Computed values

crystal & space group & system & method & remark & result & expt. \\
\hline
Ca4SbBr5 & C2/m & +1.5% uniaxial strain along [010] & r²SCAN & - & reciprocal of the direction-averaged inverse hole effective mass 0.613 m0; strain energy 0.963 meV/atom; uniaxial stress σ (positive in tension) 0.612 GPa & - \\
LiTaS3 & Pnma & +2% biaxial strain in the (010) plane & PBEsol & - & reciprocal of the direction-averaged inverse hole effective mass 0.773 m0; strain energy 5.109 meV/atom; mean in-plane stress (negative in compression) 2.314 GPa & - \\
Au2Mo2O7 & P-1 & - & PBEsol & - & reciprocal of the direction-averaged inverse hole effective mass 2.091 m0; G$_{Hill}$ 12.21 GPa; modulus of elasticity (Hill average) 32.52 GPa; isotropic Poisson ratio (VRH) 0.332; longitudinal sound speed in the polycrystalline material 2.640 km/s & - \\
Sn$_5$Al$_6$ & R$\bar{3}$c, #167 & - & PBEsol & doubtful: the gap is so narrow that the bands may be inverted & reciprocal of the direction-averaged inverse hole effective mass 0.083 m0 & - \\
W2Mo2Se3Te5 & P3m1 & -3% biaxial strain in the (0001) plane & rSCAN & doubtful & reciprocal of the direction-averaged inverse hole effective mass 0.789 m0 & - \\
C14H10 & P21 & - & r2SCAN+D3(BJ) & - & reciprocal of the direction-averaged inverse hole effective mass 2.073 m0 & - \\
C$_2$H$_8$FN$_4$O$_4$P & Cc, #9 & uniaxially strained by -0.5% along [001] & rVV10 & doubtful & reciprocal of the direction-averaged inverse hole effective mass 9.268 m0 & - \\
SiC (silicon carbide) & P3m1, #156 & +2% (11$\bar{2}$0) biaxial strain & optB88-vdW & - & reciprocal of the direction-averaged inverse hole effective mass 0.611 m0 & unstrained SiC (α, hexagonal, P63mc): hole mass 1 m_e \\
tetragonal silicon disulfide & I$\bar{4}$2d, #122 & under 1.5 GPa pressure & LDA & - & reciprocal of the direction-averaged inverse hole effective mass 1.012 m0 & - \\
WO$_3$ (tungsten trioxide) & P$\bar{4}$2$_1$m, #113 & +3% shear deformation between [110] and [001] & PBEsol & doubtful & reciprocal of the direction-averaged inverse hole effective mass 1.669 m0 & - \\
Ta3N5 & Cmcm & +6.75% shear strain between [001] and [010] & r²SCAN & doubtful & reciprocal of the direction-averaged inverse hole effective mass 0.601 m0 & - \\
Kr (krypton) & P6$_3$/mmc, #194 & under 1.5 GPa pressure & TASK & - & reciprocal of the direction-averaged inverse hole effective mass 2.103 m0 & - \\
SnAsS$_3$ & C2/m, #12 & - & vdW-DF-cx & doubtful & reciprocal of the direction-averaged inverse hole effective mass 0.617 m0 & - \\
Si$_4$Ge$_3$Sn & Pmm2, #25 & - & PBEsol & - & reciprocal of the direction-averaged inverse hole effective mass 0.132 m0 & - \\
Sc$_3$B$_2$N$_5$ & I$\bar{4}$m2, #119 & - & PBEsol & doubtful & reciprocal of the direction-averaged inverse hole effective mass 1.520 m0 & - \\
MnK$_2$Cl$_4$Br$_2$ & I4/mmm, #139 & +2.4% [001] uniaxial strain, lateral dimensions fixed & LDA & doubtful & reciprocal of the direction-averaged inverse hole effective mass 1.243 m0 & - \\
CdAl$_2$O$_4$ (cadmium aluminate) & P2$_1$/m, #11 & -1% (001) biaxial strain & PBEsol & - & reciprocal of the direction-averaged inverse hole effective mass 0.907 m0; strain energy 4.782 meV/atom; mean in-plane stress (negative in compression) -3.817 GPa & - \\
NbBiCa$_2$O$_6$ & C2/m, #12 & uniaxially strained by -1% along [010] & r²SCAN & - & reciprocal of the direction-averaged inverse hole effective mass 0.537 m0; strain energy 0.792 meV/atom; uniaxial stress σ (positive in tension) -1.578 GPa & - \\
NaAg2InCl6 & R3 & - & r²SCAN & doubtful & reciprocal of the direction-averaged inverse hole effective mass 2.664 m0 & - \\
WMoSSe3 & P21/m & at 1 GPa & r2SCAN+D3(BJ) & - & reciprocal of the direction-averaged inverse hole effective mass 0.812 m0 & - \\
ZrHfMg$_2$N$_4$ & P2/m, #10 & (001) in-plane biaxial strain of +2%, no out-of-plane cell relaxation & r²SCAN & - & reciprocal of the direction-averaged inverse hole effective mass 0.488 m0; strain energy 13.38 meV/atom; mean in-plane stress (negative in compression) 9.051 GPa & - \\
C$_6$H$_4$BCl$_3$N$_2$Se & C2/m, #12 & - & HSE06+D3(BJ) & doubtful & reciprocal of the direction-averaged inverse hole effective mass 2.346 m0 & - \\
C$_2$H$_4$O$_2$SSe & Pc, #7 & under 4.5 GPa pressure & rev-vdW-DF2 & - & reciprocal of the direction-averaged inverse hole effective mass 1.192 m0 & - \\
Nb$_3$TeCl$_7$ & P3m1, #156 & - & LDA & - & reciprocal of the direction-averaged inverse hole effective mass 4.553 m0 & - \\
C$_6$H$_2$I$_4$ & P2$_1$/c, #14 & - & LDA & doubtful & reciprocal of the direction-averaged inverse hole effective mass 1.408 m0 & - \\
Ag$_3$Cs$_2$FrSb$_2$ & R$\bar{3}$m, #166 & - & r²SCAN & - & reciprocal of the direction-averaged inverse hole effective mass 0.721 m0; G$_{Hill}$ 7.30 GPa; modulus of elasticity (Hill average) 19.29 GPa; elastic tensor component C$_{11}$ 27.12 GPa; elastic tensor component C$_{12}$ 11.41 GPa & - \\
MgS & Cmcm & - & r2SCAN+rVV10 & - & reciprocal of the direction-averaged inverse hole effective mass 1.026 m0 & - \\
Ga$_2$B$_3$N$_5$ & Cm, #8 & -0.75% (010) biaxial strain & r²SCAN & doubtful & reciprocal of the direction-averaged inverse hole effective mass 0.627 m0 & - \\
Zr$_2$HfSe$_6$ & P$\bar{3}$1c, #163 & +2% (0001) biaxial strain & HLE17 & - & reciprocal of the direction-averaged inverse hole effective mass 0.661 m0 & - \\
C$_8$H$_4$N$_2$S$_2$ & P2$_1$/c, #14 & under 3 GPa pressure & r2SCAN+D4 & - & reciprocal of the direction-averaged inverse hole effective mass 1.893 m0 & - \\
Cu$_2$LuLaCa$_2$Se$_6$ & Pm, #6 & - & r²SCAN & doubtful & reciprocal of the direction-averaged inverse hole effective mass 0.912 m0 & - \\
CO$_2$ (carbon dioxide) & P4$_2$/mnm, #136 & under 1 GPa pressure & rVV10 & doubtful: two programs disagree under rVV10 & reciprocal of the direction-averaged inverse hole effective mass 2.700 m0 & - \\